crystal	case	functional	remark	result
amorphous 2:1:3 indium-gallium-zinc oxide	Zn atom (bonded to 4 O; 3.94 Å from the defect) at an O vacancy holding one H (charge -1; as H on metal; the missing O was bonded to 1 In, 1 Ga and 1 Zn; nearest metals Zn at 1.7 Å, Ga at 1.7 Å, In at 2.3 Å, In at 2.8 Å and Zn at 3.2 Å)	DFT-r2SCAN	such values missed their lab check; a learned potential made the glass; it may ionize in a larger cell; metals trap two of the electrons, and in HSE06 such forms are almost never as stable as charge +1; the sign means little, as η is near 1	zinc-67 quadrupolar coupling C_Q 11.9 MHz; electric field gradient asymmetry parameter 0.94
amorphous In-Zn oxide (In:Zn = 1:2)	Zn atom (bonded to 4 O; 2.34 Å from the defect) at an O vacancy (charge +2; the missing O was bonded to 1 In and 3 Zn; nearest metals Zn at 2.1 Å, Zn at 2.3 Å, In at 2.6 Å, Zn at 2.9 Å and Zn at 2.9 Å)	LAK on r²SCAN geometries	such values missed their lab check; a learned potential made the glass	zinc-67 quadrupolar coupling C_Q 21.0 MHz
amorphous 1:1:4 indium-gallium-zinc oxide	Zn atom (bonded to 4 O; 3.98 Å from the defect) at an O vacancy (charge 0; the missing O was bonded to 4 Zn; nearest metals Zn at 1.6 Å, Zn at 1.9 Å, Zn at 1.9 Å, Zn at 3.0 Å and In at 3.6 Å)	LAK on r²SCAN geometries	such values missed their lab check; a learned potential made the glass	zinc-67 quadrupolar coupling C_Q 22.4 MHz
amorphous 2:1:2 indium-gallium-zinc oxide	Zn atom (neighbours O at 1.92, 2.00 and 2.02 Å; H at 1.63 Å; nearest metal In at 3.05 Å; 1.63 Å from the defect) at an O vacancy holding one H (charge +1; as H on metal; the missing O was bonded to 3 In and 1 Zn; nearest metals In at 1.8 Å, Zn at 2.0 Å, In at 2.2 Å, Ga at 3.5 Å and Zn at 3.7 Å)	DFT-r2SCAN	such values missed their lab check; a learned potential made the glass; includes a lasting rearrangement of the glass	zinc-67 quadrupolar coupling C_Q 17.6 MHz; electric field gradient asymmetry parameter 0.75
amorphous 1:4:1 indium-gallium-zinc oxide	Zn atom (bonded to 4 O; to 5 O without the defect; 2.24 Å from the defect) at an O vacancy (charge +2; the missing O was bonded to 1 In, 1 Ga and 1 Zn; nearest metals Zn at 2.2 Å, In at 2.4 Å, Ga at 2.7 Å, Ga at 3.2 Å and Ga at 3.8 Å)	LAK on r²SCAN geometries	such values missed their lab check; a learned potential made the glass	zinc-67 quadrupolar coupling C_Q -10.8 MHz
amorphous indium zinc oxide with an atomic In:Zn ratio of 1:5	Zn atom (bonded to 4 O; 2.09 Å from the defect) at an O vacancy (charge +2; the missing O was bonded to 4 Zn; nearest metals Zn at 2.1 Å, Zn at 2.4 Å, Zn at 2.5 Å, Zn at 3.1 Å and Zn at 3.2 Å)	LAK on r²SCAN geometries	such values missed their lab check; a learned potential made the glass; includes a lasting rearrangement of the glass	zinc-67 quadrupolar coupling C_Q 39.7 MHz
amorphous 1:2:1 indium-gallium-zinc oxide	Zn atom (bonded to 4 O; to 5 O without the defect; 2.98 Å from the defect) at interstitial H (charge -1; as a hydroxyl; nearest metals Ga at 2.3 Å, Ga at 2.3 Å, Zn at 2.8 Å, Zn at 3.0 Å and In at 3.0 Å)	HSE06 on r²SCAN geometries	such values missed their lab check; a learned potential made the glass; metals trap two of the electrons, and in HSE06 such forms are almost never as stable as charge +1; includes a lasting rearrangement of the glass	zinc-67 quadrupolar coupling C_Q 17.0 MHz
amorphous In-Ga-Zn oxide (In:Ga:Zn = 3:1:2)	Zn atom (bonded to 5 O; 3.75 Å from the defect) at an O vacancy holding two H (charge 0; as two H on metals; the missing O was bonded to 2 In, 1 Ga and 1 Zn; nearest metals In at 2.0 Å, In at 2.2 Å, Ga at 2.3 Å, Zn at 2.8 Å and Ga at 3.3 Å)	DFT-r2SCAN	such values missed their lab check; a learned potential made the glass; includes a lasting rearrangement of the glass	zinc-67 quadrupolar coupling C_Q 16.8 MHz; electric field gradient asymmetry parameter 0.54
amorphous gallium zinc oxide with an atomic Ga:Zn ratio of 1:2	Zn atom (bonded to 4 O at 1.93 to 2.13 Å), quenched structure 4, no defects	r²SCAN with semicore states	such values missed their lab check; a learned potential made the glass	zinc-67 quadrupolar coupling C_Q 17.0 MHz
amorphous gallium zinc oxide with an atomic Ga:Zn ratio of 1:1	Zn atom (bonded to 4 O; 3.89 Å from the defect) at an O vacancy with one H 2.2 Å away (charge -1; as H on metal; the missing O was bonded to 2 Ga and 2 Zn; the metals nearest to the vacant site are Ga at 1.4 Å, Ga at 1.6 Å, Zn at 2.1 Å, Zn at 2.6 Å and Zn at 2.7 Å)	DFT-r2SCAN	such values missed their lab check; a learned potential made the glass; metals trap two of the electrons	zinc-67 quadrupolar coupling C_Q 34.7 MHz; electric field gradient asymmetry parameter 0.59
amorphous In-Ga-Zn oxide (In:Ga:Zn = 3:1:1)	Zn atom (bonded to 4 O; 2.86 Å from the defect) at interstitial H (charge -1; as H on metal; nearest metals In at 1.9 Å, In at 2.2 Å, Ga at 2.8 Å, Zn at 2.9 Å and In at 2.9 Å)	HSE06 on r²SCAN geometries	such values missed their lab check; a learned potential made the glass; usually not the lowest form at this charge	zinc-67 quadrupolar coupling C_Q -16.8 MHz
amorphous gallium zinc oxide with an atomic Ga:Zn ratio of 5:1	Zn atom (neighbours O at 1.88, 1.91, 2.01 and 2.31 Å; nearest metal Ga at 2.89 Å; 2.7 Å from the defect) at interstitial H (charge +1; as a hydroxyl; nearest metals Ga at 2.4 Å, Ga at 2.4 Å, Ga at 2.6 Å, Zn at 2.7 Å and Zn at 3.1 Å)	LAK on r²SCAN geometries	such values missed their lab check; a learned potential made the glass; the sign means little, as η is near 1	zinc-67 quadrupolar coupling C_Q -38.3 MHz; electric field gradient asymmetry parameter 0.99